First-principles data

compound & space group & system & functional & remark & result \\
\hline
SiO2 on Si(001) (model 4) & - & Si dangling bond (backed by three Si, a centre of the Pb family) near the interface, 1.3 Å into the Si from interface 1, total charge 0, reaction: Si• + H2 → Si-H + H & r²SCAN & one path at one site in one model; the same calculation in HSE06 missed its lab check & reaction energy from separated reactants to separated products 1.23 eV \\
monoclinic hafnium dioxide & - & Rhᵢ defect, charge +2, spin 1/2, about Ci symmetry, nucleus: O with 1 Rh at 2.00 Å and 3 Hf at 2.13 to 2.21 Å, 2.0 Å from the atom with the most spin, mean of 2 alike & PBEsol on HSE06 geometries & - & isotropic ¹⁷O hyperfine coupling a -2.52 MHz; axial ¹⁷O hyperfine coupling b (A∥ = a + 2b) -3.62 MHz; quadrupole coupling eQVzz/h of ¹⁷O -4.61 MHz; net spin on the atom (in its Voronoi cell) 0.018 electrons \\
H-covered Ge(001)-2×1 & - & reaction Si3H8(g) + H* → SiH3* + Si2H6(g) (exchange with a surface group; the two bonds swap partners) at a surface Sn atom next to Ge, 2.56 nm² cell & r2SCAN+rVV10 & - & zero-point correction to the activation barrier (from the adsorbed state) -0.01 eV; zero-point correction to the transition-state energy (relative to the separated reactants) 0.03 eV; zero-point correction to the adsorption energy before reaction 0.04 eV; zero-point correction to the reaction energy (from the separated reactants to the separated products) 0.02 eV \\
W₂C (tungsten semicarbide) & No. 162 & Nᵢ defect, most stable site, N replaces C and kicks it off its lattice site, N bonded to 6 W, displaced C off-lattice & r²SCAN & - & shortest N-W distance 2.10 Å; distance of N from the nearest ideal C site (a vacated one) 0.04 Å \\
4H-silicon carbide & - & Mg_Si–As_Si pair, 4H polytype, charge +1, spin 1, on the hexagonal site of Si and the quasi-cubic site of Si, about Cs symmetry, nucleus: As with 4 C at 1.87 to 1.94 Å, part of the defect, 5.0 Å from the atom with the most spin & HSE06 & the isotropic part lacks core polarization; in a test radical the isotropic part was over 25% off the all-electron value & isotropic ⁷⁵As hyperfine coupling a 0.49 MHz; axial ⁷⁵As hyperfine coupling b (A∥ = a + 2b) 0.61 MHz \\
β-Si₃N₄(0001) terminated with 6.0 NH₂ and 6.0 NH groups per nm² & - & reaction N-SiH2(NHtBu)* + H → N-SiH2* + tBuNH2 (ligand's removal by a hydrogen atom; following N-H* + SiH2(NHtBu)2 → N-SiH2(NHtBu)* + tBuNH2; the grafted Si is bonded to one NH of the surface), simulation cell of area 1.50 nm² & HSE06-D3(BJ)//r2SCAN+rVV10 & - & calculated gap of the thin slab with its surface states (before the step) 4.18 eV; highest occupied level of the slab (before the step, relative to vacuum) -4.97 eV; lowest unoccupied level of the slab (before the step, relative to vacuum) -0.79 eV \\
α-cristobalite SiO2(101) with 4.9 single silanols per nm² & - & band of the symmetric N-H stretch of weakly hydrogen-bonded NH2 bonded to N (mixed with the N-H stretch of NH bonded to Mo and N; one mode per cell) at the reacting site after the step O-MoCl4* + N2H4 → O-MoCl3(NHNH2)* + HCl (earlier: MoCl5 binds at O-H and loses Cl as HCl), 1.6 nm² cell & r2SCAN+rVV10 & not checked against measurements; the product may have lower forms & infrared intensity (per cell, field normal to the surface) 24 km/mol \\
initially bare Si(100), with buckled dimers (p(2×2)), then modified (added HBr: 1.7 per nm²) & - & recoil ejection of SiBr from the surface, kick along the outward normal to the group SiBr as a whole, which has 3 Si-Si bonds to the surface and whose Si lies 2.08 Å below the highest atom, 1.18 nm² cell at 0 K, one trajectory after a recoil of 18.89 eV & r2SCAN molecular dynamics & - & gain in potential energy (at 9.06 fs) 0.92 eV; gain in potential energy (at 18.48 fs) 2.65 eV; gain in potential energy (at 28.14 fs) 4.29 eV; gain in potential energy (at 38.13 fs) 5.46 eV; gain in potential energy (at 50.23 fs) 6.38 eV; gain in potential energy (at 61.07 fs) 7.25 eV \\
reaction acac* → CH3C(O)CHC(CH2)O* + H* on Al/Cu-terminated θ-CuAl2(101) & - & acac: acetylacetonate & RPBE//rev-vdW-DF2 & not checked against measurements & reaction energy (each species adsorbed separately) 0.54 eV \\
amorphous In-Ga oxide (In:Ga = 1:2) & - & O atom (bonded to 1 In and 2 Ga; 3.44 Å from the defect) at interstitial H (charge -1; as a hydroxyl; nearest metals Ga at 2.5 Å, Ga at 2.5 Å, Ga at 2.5 Å, Ga at 2.6 Å and In at 2.8 Å) & r²SCAN & such values missed their lab check; a learned potential made the glass; metals trap two of the electrons, and in HSE06 such forms are almost never as stable as charge +1; includes a lasting rearrangement of the glass & quadrupole coupling C_Q of ¹⁷O 4.99 MHz; field-gradient asymmetry η 0.54 \\
a-InZnO (In:Zn = 2:1) & - & O atom (bonded to 2 In and 2 Zn; 2.84 Å from the defect) at an O vacancy (charge +2; the missing O was bonded to 4 In and 1 Zn; nearest metals In at 2.3 Å, In at 2.3 Å, Zn at 2.4 Å, In at 2.4 Å and In at 2.5 Å) & r²SCAN & not checked against measurements; a learned potential made the glass; without the cell's charged background, about 0.2 eV higher per unit of positive charge; with the core hole its sign may differ & initial-state O 1s binding-energy shift (relative to its element's mean in the defect-free film) 0.12 eV; initial-state O 1s binding-energy shift (relative to the same atom without the defect) 0.27 eV \\
shorted MIM structure with TaC(001) plates and a (001)-oriented Pca2_1 Hf₀.₅Zr₀.₅O₂ insulator & - & thickness: 8 cation planes, alloy: ordered, electrodes: TaC (B1) strained to the film, model: abrupt single-domain, P reference: cubic fluorite & RPBE on r2SCAN+rVV10 geometries & not checked against measurements; the electrode is strained by up to 5.3% & out-of-plane electric field in the film (negative if it opposes the polarization) -8.0 MV/cm \\
amorphous 3:1:2 indium-gallium-zinc oxide & - & O atom (neighbours Zn at 1.86 Å (which has 4 O), Zn at 1.95 Å (4 O), Zn at 1.99 Å (4 O), In at 2.45 Å (4 O); 3.61 Å from the defect) at an O vacancy with one H 2.1 Å away (charge -1; as H on metal; the missing O was bonded to 3 In; the metals nearest to the vacant site are In at 1.8 Å, In at 2.1 Å, In at 2.5 Å, In at 3.7 Å and In at 3.7 Å) & r²SCAN & not checked against measurements; a learned potential made the glass; the structure isn't a minimum in HSE06; it may ionize in a larger cell; metals trap two of the electrons, and in HSE06 such forms are almost never as stable as charge +1; without the cell's charged background, about 0.2 eV higher per unit of positive charge; with the core hole its sign may differ & initial-state O 1s binding-energy shift (relative to its element's mean in the defect-free film) -0.09 eV; initial-state O 1s binding-energy shift (relative to the same atom without the defect) -0.44 eV \\
InAlP₂ (P-4m2) doped with germanium to 6.8×10²⁰ cm⁻³ (6.25% of the aluminum sites) & - & chemically ordered alloy, periodic neutral impurities, r2SCAN lattice of the undoped host, spin-orbit coupling neglected & r²SCAN & not checked against measurements & calculated mean energy of the minority-spin impurity band in the gap (above the valence band edge) 1.87 eV; calculated bottom of the minority-spin impurity band in the gap (above the valence band edge) 1.68 eV; calculated top of the minority-spin impurity band in the gap (above the valence band edge) 1.98 eV; filling of the minority-spin impurity band in the gap 2 %; share on Ge of the minority-spin impurity band in the gap 27 %; share on Ge's neighbors of the minority-spin impurity band in the gap 39 % \\
O interstitial near the amorphous Al₂O₃/amorphous InGaZnO₄ interface & - & 6.0 Å into the amorphous InGaZnO4 from interface 2, bonded to 2 O at charge +2, bonded to 1 Ga + 3 In + 1 Zn at charge -2, Fermi level at the VBM of amorphous InGaZnO4, against O2 molecules & r²SCAN & one site in one model; includes a wider rearrangement of the stack; not converged with the cell's size; not checked against measurements & formation energy (charge +2) 0.44 eV; formation energy (charge -2) 2.60 eV \\
adsorbate-free (111) surface of CoSi₂ with Si/Co/Si as its top three atomic layers & - & surface Co atom (bonded to 7 Si, and to Cl of the adsorbate; 0.5 Å below the adsorbate-free surface's top heavy atom; one of 2 alike) beside reacted SnCl4 (split into Cl2Sn (on Co and Si) and 2 × Cl (on Co and Si)), surface coverage 0.91 nm⁻² & r2SCAN on r2SCAN+rVV10 geometries & other products may be lower & Bader charge of Co (ground state) -0.87 e; Bader charge of Co (with the core hole, counting its charge) -0.59 e; range of the initial-state Co 2p3/2 shifts over the like atoms (highest less lowest) 0.06 eV \\
a-InZnO (In:Zn = 5:1) & - & O atom (neighbours In at 2.13 Å (which has 5 O), In at 2.14 Å (5 O), In at 2.25 Å (6 O), In at 2.37 Å (6 O)), quenched sample #1, defects: none, rearranged to lower energy, broadening: 1 eV, energy calibration: measured ZnO peak & LAK with a full core hole on r2SCAN geometries & such values missed their lab check; a learned potential made the glass & onset of the O K-edge absorption (where the cross-section reaches 0.25 Mb) 531.57 eV; centroid of the O K-edge absorption (over 528 to 548 eV) 537.86 eV; peak energy of the O K-edge absorption (1st of 2 peaks) 533.5 eV; peak energy of the O K-edge absorption (2nd of 2 peaks) 537.8 eV \\
(101̄0) surface of AlN with one OH bonded to each outermost aluminum atom and one H to each outermost nitrogen atom & - & etch step *Al + *NH2 + HBr(g) → *Al-Br + NH3(g) (HBr turning NH2 into NH3; once the site has reacted with 1 HBr), in-plane cell area of 0.93 nm² & RPBE//r2SCAN+rVV10 & not checked against measurements; other bonds change too; the surface is metastable, as it has a lower form & reaction energy (from the separated reactants to the separated products, at the best site found) 0.36 eV \\
carbon on the oxygen site with added hydrogen near the interface of a-Al₂O₃ on a-InGa₃Zn₂O₈ & - & distance from interface 1 into the amorphous InGa₃Zn₂O₈: 1.8 Å & HSE06 & one site in one model; a metastable level; the glass itself may hold the carrier; includes a wider rearrangement of the stack; this method missed its lab check & transition level above valence band of amorphous InGa3Zn2O8 (0/-1) 2.48 eV \\
diffusion of the pair of substitutional S and a vacancy on Al sites in bulk CsCl-type RuAl & - & - & PBEsol & not checked against measurements; the defect's lowest form includes an antisite, and might come apart; not relaxed in its magnetic state & migration barrier 3.20 eV \\
IrAl & No. 221 & vacancy-mediated migration of magnesium, on the Al sublattice, in a pair with one Al vacancy & optB86b-vdW on r2SCAN geometries & the same calculation in r2SCAN missed its lab check & activation energy of diffusion at a fixed vacancy concentration 2.65 eV \\
baddeleyite (zirconium oxide) & - & Si_Zr–Hf_Zr pair, net charge 0 e & r²SCAN & - & Bader charge of O (one atom 2.9 Å from the defect's centre) -1.31 e; Bader charge of O (one atom 3.1 Å from the defect's centre, the lower in value of 2 sorts there) -1.47 e; Bader charge of O (one atom 3.1 Å from the defect's centre, the higher in value of 2 sorts there) -1.30 e; Bader charge of O (one atom 3.4 Å from the defect's centre) -1.34 e; Bader charge of O (one atom 3.8 Å from the defect's centre) -1.35 e; Bader charge of Zr (one atom 4.0 Å from the defect's centre) 2.66 e \\
octafluorocyclobutane adsorbed on Ge(100)-(2×1), with one H on each dimer atom & - & non-dissociative adsorption, θ = 0.78 nm⁻² & ωB97M-V//r2SCAN+rVV10 & not checked against measurements & adsorption energy (negative if bound) -0.34 eV \\
gaseous isobutane & - & C atom (bonded to H and 3 C), isolated molecule & CCSD(T) with a fixed core hole on r2SCAN+rVV10 geometries & - & core-level C 1s binding-energy shift (relative to C bonded to 4 H in gaseous CH4) -0.26 eV \\